Computed values

We ran r²SCAN on an La atom occupying an Ta site in amorphous TaB2 (averaged over the different sites) (remark: not checked against measurements; a learned potential made the glass) and found that its substitutional defect formation energy (bulk La and bulk Ta reservoirs) is 3.05 eV.
When iridium replacing one molybdenum atom 1.7 Å beneath the silicon-terminated (10-11) face of hexagonal MoSi2 is calculated with r2SCAN+rVV10 on rescaled rev-vdW-DF2 geometries (remark: the same calculation in rev-vdW-DF2 missed its lab check on pure metals), the substitution energy of Ir for Mo relative to bulk Ir and bulk Mo is 0.03 eV and the segregation energy relative to the equivalent site 4.6 Å below the surface (negative if this site is favored) is -0.57 eV.
When Nb substituting for one Ir atom at a depth of 3.5 Å in Si-terminated IrSi(011) (b < a < c setting) is calculated with BEEF-vdW on rescaled rev-vdW-DF2 geometries (remark: the same calculation in rev-vdW-DF2 missed its lab check on pure metals), the substitution energy of Nb for Ir relative to bulk Nb and bulk Ir is 0.79 eV.
We ran r2SCAN+rVV10 on rescaled rev-vdW-DF2 geometries on substitutional Ag at the Si site 5.1 Å below the Si/Ti-terminated Ti5Si3(0001) surface (remark: the same calculation in rev-vdW-DF2 missed its lab check on pure metals; the slab may have a lower magnetic state) and found that its substitution energy of Ag for Si relative to bulk Ag and bulk Si is 2.97 eV.
When Zn-substituted Ti(0001) (one host atom replaced in the top layer) is calculated with RPBE on rescaled rev-vdW-DF2 geometries (remark: the same calculation in rev-vdW-DF2 missed its lab check on pure metals; magnetic, but relaxed without spin), the substitution energy of Zn for Ti relative to bulk Zn and bulk Ti is -0.85 eV and the segregation energy relative to the equivalent site 4.5 Å below the surface (negative if this site is favored) is -0.53 eV.
When substitutional Nb at the Al site 4.2 Å below the Al/Ni-terminated NiAl(110) surface is calculated with RPBE on rescaled rev-vdW-DF2 geometries (remark: the same calculation in rev-vdW-DF2 missed its lab check on pure metals), the substitution energy of Nb for Al relative to bulk Nb and bulk Al is 1.43 eV.
When Ga substituting for one Si atom at a depth of 2.1 Å in Sc-terminated ScSi(010) (axes labelled so that c < a < b) is calculated with rev-vdW-DF2 (remark: this method missed its lab check on pure metals; run without spin, though it may be magnetic), the substitutional impurity formation energy (μ_Ga set by gaseous GaH3 minus 3/2 H2, μ_Si by bulk solid Si) is -1.18 eV and the segregation energy relative to the equivalent site 5.4 Å below the surface (negative if this site is favored) is -0.09 eV.
We ran r2SCAN+rVV10 on rescaled rev-vdW-DF2 geometries on substitutional Zr at a top-layer Si site of the Si-terminated tetragonal WSi2(112) surface (remark: the same calculation in rev-vdW-DF2 missed its lab check on pure metals) and found that its substitution energy of Zr for Si relative to bulk Zr and bulk Si is -0.48 eV and its segregation energy relative to the equivalent site 4.4 Å below the surface (negative if this site is favored) is -1.98 eV.
When Sc in place of one W atom 4.6 Å below the W(100) surface is calculated with rev-vdW-DF2 (remark: this method missed its lab check on pure metals), the substitution energy of Sc for W relative to bulk Sc and bulk W is 0.61 eV.
When one scandium atom incorporated substitutionally on the tantalum sublattice 0.9 Å beneath the epsilon-TaN(10-11) surface terminated by nitrogen is calculated with rev-vdW-DF2 (remark: this method missed its lab check on pure metals), the substitution energy of Sc for Ta relative to bulk Sc and bulk Ta is -1.08 eV and the segregation energy relative to the equivalent site 3.3 Å below the surface (negative if this site is favored) is -0.62 eV.
We ran rev-vdW-DF2 on Nb-substituted Ru(10-10) (one host atom replaced in the top layer) (remark: this method missed its lab check on pure metals) and found that its substitution energy of Nb for Ru relative to bulk Nb and bulk Ru is -1.10 eV and its segregation energy relative to the equivalent site 4.6 Å below the surface (negative if this site is favored) is -0.50 eV.
We ran RPBE on r2SCAN geometries on Na on Ti's site in amorphous Ru50Ti50 (mean over sites) (remark: not checked against measurements; a learned potential made the glass; only 1 site gave a value) and found that its substitutional defect formation energy (bulk Na and bulk Ti reservoirs) is 3.20 eV.
We ran PBEsol on r2SCAN geometries on an B atom occupying an Ru site in amorphous Ru72B28 (averaged over the different sites) (remark: not checked against measurements; a learned potential made the glass) and found that its substitutional defect formation energy (bulk B and bulk Ru reservoirs) is 0.55 eV.
When an Bi atom occupying an Ru site in amorphous Ru80P20 (averaged over the different sites) is calculated with RPBE on r2SCAN geometries (remark: not checked against measurements; a learned potential made the glass), the substitutional defect formation energy (bulk Bi and bulk Ru reservoirs) is 1.55 eV.
We ran PBEsol on r2SCAN geometries on vanadium in place of an ruthenium atom in amorphous Ru72B28 (averaged over the different sites) (remark: not checked against measurements; a learned potential made the glass) and found that its substitutional defect formation energy (bulk V and bulk Ru reservoirs) is -1.09 eV.
When substitutional Rh at the Si site 0.7 Å below the Si/Ti-terminated TiSi(210) surface (b shortest, a longest axis (b < c < a)) is calculated with r2SCAN+rVV10 on rescaled rev-vdW-DF2 geometries (remark: the same calculation in rev-vdW-DF2 missed its lab check on pure metals), the substitution energy of Rh for Si relative to bulk Rh and bulk Si is 0.79 eV and the segregation energy relative to the equivalent site 5.0 Å below the surface (negative if this site is favored) is -0.20 eV.
When a single scandium atom in place of Ti in the top plane of the Si/Ti-terminated C54 TiSi2 (131) surface (indices refer to a cell with a < b < c) is calculated with rev-vdW-DF2 (remark: this method missed its lab check on pure metals), the substitution energy of Sc for Ti relative to bulk Sc and bulk Ti is -0.49 eV and the segregation energy relative to the equivalent site 4.6 Å below the surface (negative if this site is favored) is -1.14 eV.